{"compound": "film of TiO₂ (112) (I4₁/amd) on pyrochlore La₂Sn₂O₇ (100)", "method": "r2SCAN+rVV10 with HSE06 band edges", "valence band offset of TiO₂ with respect to La₂Sn₂O₇ [eV]": 1.14, "conduction band offset of TiO₂ with respect to La₂Sn₂O₇ [eV]": 0.293}
{"compound": "R3c BiAlO3(11-20) on I4mm BaSrTi2O6(100) [perovskite (110)]", "method": "r2SCAN+rVV10", "interfacial work of separation [J m⁻²]": 2.70, "shortest nearest-neighbor distance across the interface [Å]": 1.87, "interface dipole [eV]": 0.527}
{"compound": "tetragonal Pd₄S (110) grown on B1 LiF (100)", "method": "r2SCAN+rVV10", "remark": "this method failed a lab check: work of separation", "interfacial work of separation [J m⁻²]": 0.637}
{"compound": "film of anosovite-type Ta₃N₅ (110) on hexagonal WSe₂ (0001)", "method": "r2SCAN+rVV10 with HSE06 band edges", "valence band offset of Ta₃N₅ with respect to WSe₂ [eV]": -0.719, "conduction band offset of Ta₃N₅ with respect to WSe₂ [eV]": 0.101}
{"compound": "GaSiO₃", "space_group": "I4₁/a", "method": "HSE06", "computed minimum direct band gap [eV]": 4.41, "computed E_g (with SOC) [eV]": 4.39}
{"compound": "F-43m BAs(110) on P3221 SiO2(10-10), fit 3", "method": "r2SCAN+rVV10 with HSE06 band edges", "valence band offset of BAs with respect to SiO₂ [eV]": 4.28, "conduction band offset of BAs with respect to SiO₂ [eV]": -1.83}
{"compound": "Cmcm La3TaO7(110) on R3m InSe(0001)", "method": "r2SCAN+rVV10", "interfacial work of separation [J m⁻²]": 0.362, "shortest nearest-neighbor distance across the interface [Å]": 3.33, "interface dipole [eV]": -0.429}
{"compound": "P63/mmc Re(10-10) on C2/m CuNbO3(021)", "method": "r2SCAN+rVV10 with HSE06 band edges", "remark": "this method failed a lab check: a barrier's change between two metals on one substrate", "Φ_Bn [eV]": 0.382, "Φ_Bp [eV]": 1.86}
{"compound": "R-3m Y2C(10-14) on Pnma ScAlO3(100)", "method": "r2SCAN+rVV10 with HSE06 band edges", "remark": "this method failed a lab check: a barrier's change between two metals on one substrate", "Φ_Bn [eV]": 1.64, "Φ_Bp [eV]": 4.90}
{"compound": "I4/m Ba2CaWO6(001) on P42/nmc HfO2(001)", "method": "r2SCAN+rVV10", "interfacial work of separation [J m⁻²]": 1.49, "shortest nearest-neighbor distance across the interface [Å]": 2.08, "interface dipole [eV]": -1.79}
{"compound": "hexagonal Mo₂GaC (0001) grown on cubic HfO₂ (111)", "method": "r2SCAN+rVV10", "remark": "this method failed a lab check: work of separation", "interfacial work of separation [J m⁻²]": 1.90}
{"compound": "Fm-3m Al(100) on Fm-3m CoO(100)", "method": "r2SCAN+rVV10 with HSE06 band edges", "remark": "this method failed a lab check: a barrier's change between two metals on one substrate", "Φ_Bn [eV]": 2.07, "Φ_Bp [eV]": 1.54}
{"compound": "half-Heusler TaRuSb (110) grown on tetragonal CuInS₂ (110)", "method": "r2SCAN+rVV10", "interfacial work of separation [J m⁻²]": 2.04, "shortest nearest-neighbor distance across the interface [Å]": 2.36, "interface dipole [eV]": -0.700}
{"compound": "ordered CdTe₀.₂₅S₀.₇₅", "space_group": "I4̄2m", "system": "partner: Ag(001)", "method": "r2SCAN+rVV10", "work of adhesion to Ag(001) (r2SCAN+rVV10) [J m⁻²]": 0.93, "r2SCAN+rVV10 wetting ratio with Ag(001)": 0.36}
{"compound": "W3Al", "space_group": "Pm-3n", "method": "r²SCAN", "total magnetic moment per atom [μ_B/atom]": 0.00}
{"compound": "fcc Ni (111) grown on hexagonal C (0001)", "method": "r2SCAN+rVV10", "interfacial work of separation [J m⁻²]": 0.609, "shortest nearest-neighbor distance across the interface [Å]": 2.20, "Φ(Ni) − Φ(C) [eV]": 0.670}
{"compound": "film of orthorhombic PrScO₃ (001) on cubic Ge (110), lattice match 2", "method": "r2SCAN+rVV10 with HSE06 band edges", "remark": "4f levels left out", "valence band offset of PrScO₃ with respect to Ge [eV]": -3.71, "conduction band offset of PrScO₃ with respect to Ge [eV]": 1.69}
{"compound": "Cu(001) on TaN(001) (rock salt structure)", "method": "r2SCAN+rVV10", "contact angle (CA) [degrees]": 77.1, "film–substrate separation [Å]": 2.27}
{"compound": "Sr0.5Pb0.5Zr0.5Sn0.5O3/PbHfO3 on PbHfO3(001)", "method": "a dielectric-dependent hybrid+SOC", "remark": "this method failed a lab check: barrier for electrons", "conduction band offset of PbHfO₃ with respect to Sr₀.₅Pb₀.₅Zr₀.₅Sn₀.₅O₃ [eV]": -0.802}
{"compound": "interface between Ag (111) and ZnTiO₃ (0001) (ilmenite structure)", "method": "r2SCAN+rVV10", "film–substrate separation [Å]": 2.15}
{"compound": "TaB2 on AlP(001)", "method": "r2SCAN with HSE06 band edges", "remark": "this method failed a lab check: a barrier's change between two contacts on one III–V crystal; this method failed a lab check: a barrier's change between two nitrides or other such compounds on Si or Ge", "Φ_Bn [eV]": 0.552, "Φ_Bp [eV]": 1.71}
{"compound": "interface between Na (110) and ZrO₂ (100) (polar orthorhombic hafnia structure)", "method": "r2SCAN+rVV10", "remark": "this method failed a lab check: a work of adhesion's change between two substrates", "interfacial work of separation [J m⁻²]": 0.890, "work of adhesion W_ad (at most 2γ_metal) [J m⁻²]": 0.526, "contact angle (CA) [degrees]": 0}
{"compound": "film of ilmenite-type CaSnO₃ (0001) on rhombohedral LaAlO₃ (0001)", "method": "r2SCAN+rVV10 with HSE06 band edges", "valence band offset of CaSnO₃ with respect to LaAlO₃ [eV]": 0.162, "conduction band offset of CaSnO₃ with respect to LaAlO₃ [eV]": -0.278}
{"compound": "cubic TiN (100) grown on half-Heusler ZrCoBi (110)", "method": "r2SCAN+rVV10", "remark": "this method failed a lab check: work of separation", "interfacial work of separation [J m⁻²]": 1.58}